Simulation summary

Task: estimate the HSE06 result for ordered BaSe0.8Te0.2 [No. 87] (remark: doubtful).
Answer: electron effective mass 0.40 m_e

Task: estimate the r2SCAN result for La3Si2N3O4 [No. 119].
Answer: electron effective mass 0.51 m_e

Q: What does r2SCAN+rVV10 give for ZnCN2 (zinc carbodiimide) [No. 166] (remark: doubtful)?
A: The electron effective mass is 0.68 m_e.

Q: What does r2SCAN give for Pb3Sn2Se2Te3 [No. 44]?
A: The electron effective mass is 0.13 m_e.